DFT results

C on As's site in free-standing monolayer arsenene (buckled honeycomb)
functional: r²SCAN+rVV10
stable defect charge q (EF = midgap): 0.00 e

HBr-mediated Ga–As bond scission in the GaAs model cluster Ga(OH)2(H2O)-AsH2 in water, microsolvated by 3 additional H2O, c(preassociated etchant) = 1 mol/L, entering ligand first adds to the metal center
functional: LC-ωPBE-D3(BJ)/SMD//B3LYP-D4
remark: this method missed its lab check; the change with temperature is unreliable; the metal has fewer neighbors than in many solids, so may react far more easily than its film; the metal may hold too few waters; ωB97M-V's barriers on metals are below measured ones
lg(k/s⁻¹) per bond from Eyring theory at 80 °C and c(preassociated etchant) = 1 mol/L: 3.0